Calculated properties

1. CoNi2Si6 (P-3m1), biaxially strained by +1% in the (0001) plane: DFT-LDA density of states within about 0.2 eV of the Fermi energy 0.206 states/eV per atom